Q: What does r2SCAN give for YbMgCu4 [No. 216]?
A: The average volume per atom is 15.2 Å³ per atom.